Calculations on the gas-phase dissociative ionization e⁻ + MePO3H2 → CH2P(O)(OH)2 + H⁺ + 2 e⁻ (parent molecule: methylphosphonic acid) with ωB97M-V//ωB97X-D3(BJ) (remark: not checked against measurements) yield a 0 K thermochemical limit for the reaction of 17.87 eV. With B2GP-PLYP-D3(BJ)//ωB97X-D3(BJ), we obtain for the gas-phase dissociative ionization e⁻ + GeMeCl2 → GeMeCl⁺ + Cl + 2 e⁻ (remark: not checked against measurements) a 0 K thermochemical limit for the reaction of 11.35 eV. Calculations on the gas-phase ion-pair formation e⁻ + IrCp(thf) → IrCp⁻ + THF⁺ + e⁻ (thf: tetrahydrofuran) with r2SCAN-D4//ωB97X-D3(BJ) (remark: not checked against measurements; a ground state's spin is unsure) yield a 0 K thermochemical limit for the reaction of 8.95 eV. Calculations on the process ScOBr(g) + e⁻ → ScBr(g) + O⁺(g) + 2e⁻ with r2SCAN-D4//ωB97X-D3(BJ) (remark: not checked against measurements; a ground state's spin is unsure) yield a 0 K thermochemical limit for the reaction of 20.92 eV.